Calculated properties

Y4NiAl3 (space group P4/mmm) by r2SCAN -> Y 4d partial density of states at the Fermi level per eV per Y atom 0.37, Ni 3d partial density of states at the Fermi level per eV per Ni atom 0.39, Al 3p partial density of states at the Fermi level per eV per Al atom 0.18
chromium(III) nitride (space group No. 187) by r2SCAN -> Cr 3d partial density of states at the Fermi level per eV per Cr atom 0.62, N 2p partial density of states at the Fermi level per eV per N atom 0.084
HfCuSi (space group No. 62) by r2SCAN -> Hf 5d partial density of states at the Fermi level per eV per Hf atom 0.80, Cu 3d partial density of states at the Fermi level per eV per Cu atom 0.11, Si 3p partial density of states at the Fermi level per eV per Si atom 0.11
LaPtSiN (space group No. 129) by r2SCAN -> La 5d partial density of states at the Fermi level per eV per La atom 0.43, La 4f partial density of states at the Fermi level per eV per La atom 0.095, Pt 5d partial density of states at the Fermi level per eV per Pt atom 0.48, Si 3p partial density of states at the Fermi level per eV per Si atom 0.25, N 2p partial density of states at the Fermi level per eV per N atom 0.089
CeCuGa3 (space group No. 107) by r2SCAN -> Ce 5d partial density of states at the Fermi level per eV per Ce atom 0.47, Ce 4f partial density of states at the Fermi level per eV per Ce atom 0.83, Cu 3d partial density of states at the Fermi level per eV per Cu atom 0.076, Ga 4s partial density of states at the Fermi level per eV per Ga atom 0.032, Ga 4p partial density of states at the Fermi level per eV per Ga atom 0.19
La2Zn2InGa (space group No. 156) by r2SCAN -> La 5d partial density of states at the Fermi level per eV per La atom 0.16, La 4f partial density of states at the Fermi level per eV per La atom 0.013, Zn 3d partial density of states at the Fermi level per eV per Zn atom 0.003, In 5s partial density of states at the Fermi level per eV per In atom 0.001, In 5p partial density of states at the Fermi level per eV per In atom 0.078, Ga 4s partial density of states at the Fermi level per eV per Ga atom 0.001
Cu5Ga (space group P-62m) by r2SCAN -> Cu 3d partial density of states at the Fermi level per eV per Cu atom 0.090, Ga 4s partial density of states at the Fermi level per eV per Ga atom 0.078, Ga 4p partial density of states at the Fermi level per eV per Ga atom 0.41
Ba3Ag4Ge4 (space group Immm) by r2SCAN -> Ba 5d partial density of states at the Fermi level per eV per Ba atom 0.49, Ag 4d partial density of states at the Fermi level per eV per Ag atom 0.094, Ge 4s partial density of states at the Fermi level per eV per Ge atom 0.027, Ge 4p partial density of states at the Fermi level per eV per Ge atom 0.76
Hf3CoRh2 (space group No. 123) by r2SCAN -> Hf 5d partial density of states at the Fermi level per eV per Hf atom 0.60, Co 3d partial density of states at the Fermi level per eV per Co atom 0.20, Rh 4d partial density of states at the Fermi level per eV per Rh atom 0.50
SrPd6Ga12 (space group No. 166) by r2SCAN -> Sr 4d partial density of states at the Fermi level per eV per Sr atom 0.14, Pd 4d partial density of states at the Fermi level per eV per Pd atom 0.12, Ga 4s partial density of states at the Fermi level per eV per Ga atom 0.063, Ga 4p partial density of states at the Fermi level per eV per Ga atom 0.18
CaIrAs (space group No. 63) by r2SCAN -> Ca 3d partial density of states at the Fermi level per eV per Ca atom 0.19, Ir 5d partial density of states at the Fermi level per eV per Ir atom 0.30, As 4s partial density of states at the Fermi level per eV per As atom 0.015, As 4p partial density of states at the Fermi level per eV per As atom 0.18
Mg3CrRh4 (space group No. 123) by r2SCAN -> Cr 3d partial density of states at the Fermi level per eV per Cr atom 0.77, Rh 4d partial density of states at the Fermi level per eV per Rh atom 0.53
MnTa4S8 (space group P63/mmc) by r2SCAN -> Mn 3d partial density of states at the Fermi level per eV per Mn atom 0.18, Ta 5d partial density of states at the Fermi level per eV per Ta atom 0.81, S 3p partial density of states at the Fermi level per eV per S atom 0.12
CoIn5 (space group No. 140) by r2SCAN -> Co 3d partial density of states at the Fermi level per eV per Co atom 1.02, In 5s partial density of states at the Fermi level per eV per In atom 0.089, In 5p partial density of states at the Fermi level per eV per In atom 0.26
Ca8AuGa2 (space group No. 12) by r2SCAN -> Ca 3d partial density of states at the Fermi level per eV per Ca atom 0.42, Au 5d partial density of states at the Fermi level per eV per Au atom 0.020, Ga 4s partial density of states at the Fermi level per eV per Ga atom 0.010, Ga 4p partial density of states at the Fermi level per eV per Ga atom 0.61
Ba2Sr7Ca3 (space group P2/m) by r2SCAN -> Ba 5d partial density of states at the Fermi level per eV per Ba atom 0.69, Sr 4d partial density of states at the Fermi level per eV per Sr atom 0.50, Ca 3d partial density of states at the Fermi level per eV per Ca atom 0.37
TiFePt14 (space group P4/mmm) by r2SCAN -> Ti 3d partial density of states at the Fermi level per eV per Ti atom 0.61, Fe 3d partial density of states at the Fermi level per eV per Fe atom 0.41, Pt 5d partial density of states at the Fermi level per eV per Pt atom 0.98
IrBr2Cl2 (space group No. 10) by r²SCAN+rVV10 -> Ir 5d partial density of states at the Fermi level per eV per Ir atom 1.26, Br 4p partial density of states at the Fermi level per eV per Br atom 0.47, Cl 3p partial density of states at the Fermi level per eV per Cl atom 0.31
Lu3Ni7B2 (space group No. 194) by r2SCAN -> Lu 5d partial density of states at the Fermi level per eV per Lu atom 0.39, Lu 4f partial density of states at the Fermi level per eV per Lu atom 0.003, Ni 3d partial density of states at the Fermi level per eV per Ni atom 0.40, B 2p partial density of states at the Fermi level per eV per B atom 0.29
Pd8PTe2 (space group No. 12) by r2SCAN -> Pd 4d partial density of states at the Fermi level per eV per Pd atom 0.33, P 3p partial density of states at the Fermi level per eV per P atom 0.35, Te 5s partial density of states at the Fermi level per eV per Te atom 0.084, Te 5p partial density of states at the Fermi level per eV per Te atom 0.55
Mg3Rh3Sb (space group No. 166) by r2SCAN -> Rh 4d partial density of states at the Fermi level per eV per Rh atom 0.57, Sb 5s partial density of states at the Fermi level per eV per Sb atom 0.079, Sb 5p partial density of states at the Fermi level per eV per Sb atom 0.33
Y6NSe3S2 (space group No. 12) by r2SCAN -> Y 4d partial density of states at the Fermi level per eV per Y atom 0.52, N 2p partial density of states at the Fermi level per eV per N atom 0.047, Se 4p partial density of states at the Fermi level per eV per Se atom 0.064, S 3p partial density of states at the Fermi level per eV per S atom 0.044
SrPdGa2Ge (space group Cmcm) by r2SCAN -> Sr 4d partial density of states at the Fermi level per eV per Sr atom 0.23, Pd 4d partial density of states at the Fermi level per eV per Pd atom 0.20, Ga 4s partial density of states at the Fermi level per eV per Ga atom 0.072, Ga 4p partial density of states at the Fermi level per eV per Ga atom 0.24, Ge 4s partial density of states at the Fermi level per eV per Ge atom 0.038, Ge 4p partial density of states at the Fermi level per eV per Ge atom 0.26
Sr2Zn3Al (space group No. 8) by r2SCAN -> Sr 4d partial density of states at the Fermi level per eV per Sr atom 0.64, Zn 3d partial density of states at the Fermi level per eV per Zn atom 0.006, Al 3p partial density of states at the Fermi level per eV per Al atom 0.45